Formula & Space group & Case & Method & Result \\
\hline
Cs2PtF6 & P-3m1 & (10-10) surface, 10.7 Å film & HSE06 hybrid DFT & ionization potential 6.89 eV \\
ordered LaHf$_{0.5}$Zr$_{0.5}$Pt & C2/c, no. 15 & - & MVS & density of states within about 0.4 eV of the Fermi level 0.836 states/eV per atom \\